Calculated properties

Calculations on Zn3Se2Te [P-3m1] with DFT (r2SCAN) yield a volume of 20.3 A^3/atom.
Calculations on cesium scandium molybdenum oxide (CsScMo<sub>2</sub>O<sub>8</sub>) [P-3m1] (+0.5% axial strain in the [1-100] direction) with DFT (PBE) yield a volume of 21.0 A^3/atom.
With rigid-ion Morse (force field), we obtain for Sr2SnTiO6 [Pmm2] (remark: doubtful) a volume of 12.8 A^3/atom.
With DFT (PBE), we obtain for zirconium vanadium germanide (Zr<sub>3</sub>V<sub>9</sub>Ge<sub>10</sub>) [Cm] a volume of 15.3 A^3/atom.